Task: estimate the RPBE result for vanadium iron tin germanide (VFe5Sn2Ge2) (Cm) (remark: doubtful).
Answer: average DOS within approximately ±0.2 eV of the Fermi level 0.538 states/eV per atom, spin polarization near the Fermi level 14.55 % and largest on-site spin moment 2.295 Bohr magnetons

Q: What does DFT-PBEsol give for the Ta-V-W compound TaVW2 (Pmmm)?
A: The average DOS within approximately ±0.2 eV of the Fermi level is 0.877 states/eV per atom and the average Fermi velocity is 5.111 10⁵ m/s.

Task: estimate the DFT-PBE result for the Fe-Co-Ni compound FeCoNi (Imm2) (uniaxially strained by +3% along [010]).
Answer: average DOS within approximately ±0.2 eV of the Fermi level 1.005 states/eV per atom, average Fermi velocity 2.702 10⁵ m/s, spin polarization near the Fermi level -64.59 % and largest on-site spin moment 2.311 Bohr magnetons

Q: What does DFT-PBE give for MnP-type MnAs (Pnma) (remark: not the ground state)?
A: The average DOS within approximately ±0.2 eV of the Fermi level is 1.013 states/eV per atom and the largest on-site spin moment is 2.706 Bohr magnetons.
In the lab, MnAs (NiAs type, P63/mmc) shows an ordered moment of 3.4 μB (for Mn).